Simulation summary

- Ag2HgGeTeSe3 (space group P1, triclinic): r²SCANh average volume per atom 27.8 Å3/atom
- La3ZnN (space group Pnma, orthorhombic): r²SCAN+rVV10 average volume per atom 25.5 Å3/atom